## α-cristobalite SiO2 (101) with silanol number α_OH = 4.9 nm⁻² (single silanols), C atom (in C8H21HfO4; bonded to 2 H, O and C; C-O 1.42 Å, C-C 1.51 Å; one of 3 alike) of reacted Hf(OEt)4 (turned into C8H21HfO4 (with H from the slab, on O)), coverage 0.61 per nm²
r2SCAN+rVV10 results
remark: other products may be lower
bond length C-H: 1.10 Å
height above the adsorbate-free surface's top heavy atom: 1.3 Å